Calculated properties

| crystal | symmetry | functional | n at 589 nm along the indicatrix axis 3° from the crystallographic c axis | refractive index n for 589 nm light polarised nearly normal to the b–c plane | refractive index along the b axis at 589 nm |
|---|---|---|---|---|---|
| KGdPdO3 | C2/m | r2SCAN shifted to the HSE06 gap | 2.04 | 2.29 | 2.44 |